Calculated properties

Within DFT (r2SCAN), a magnesium interstitial (Mg_i) in Hf3ZnN in No. 63 is found to have a Δμ_tot of the cell upon incorporation of a single Mg atom of 0.00 μB.

A magnesium interstitial (Mg_i) in AlB2-type zirconium diboride in No. 191 was studied in DFT (r2SCAN), where its Δμ_tot of the cell upon incorporation of a single Mg atom equals 0.00 μB.